Computed values

V2Cr2SiB6 [Cmmm, #65]
functional: anisotropic Eliashberg theory in PBEsol
superconducting temperature by anisotropic Eliashberg theory: 0.0 K

Mn3Fe3Si2 [R3m, #160]
functional: r2SCAN
formation energy: -0.20 eV per atom